First-principles data

r²SCAN ΔSCF on HSE06 geometries gives a Si atom (bonded to 1 H at 1.49 Å and 3 O at 1.60 to 1.63 Å; bonded to the added H; 1.3 Å into the amorphous SiO2 from the interface) at an O vacancy with added H (charge +1; at the interface) in a stack of HfO₂ on SiO₂ (both amorphous) (remark: atoms' shifts narrowly missed their lab check; one small model of the interface; the frozen core made Si's shifts 12% too large in test molecules) a Si 2p chemical shift relative to the same atom in the absence of the defect of 0.64 eV.
r²SCAN predicts that a Ga atom (bonded to 4 O at 1.81 to 1.91 Å) in a-Ga-Zn-O (cation ratio Ga:Zn = 1:2) (defect-free, quenched sample 3) (remark: such values missed their lab check; a learned potential made the glass) has a ⁷¹Ga NMR quadrupolar coupling parameter C_Q of -21.8 MHz and an asymmetry parameter η of the electric field gradient tensor of 0.33.
B3LYP-D4/C-PCM with no outer waters predicts that the [Ti(H₂PO₄)(H₂O)₅]2+ cation in aqueous media (octahedral, doublet, ligand bound by 1 phosphoryl O, protonated at phosphoryl O ×2; ligand, in any protonation state: phosphate) has a highest harmonic frequency of 3809 cm^-1.
rev-vdW-DF2 gives COOH adsorbed on a (111) iridium surface already carrying 1.9 acetylacetonate groups per square nanometer (1.61 nm² cell, acac: acetylacetonate) (remark: this method missed its lab check on clean surfaces) a formation energy E_f with respect to gaseous H₂O, CH₄ and H₂ of 0.81 eV.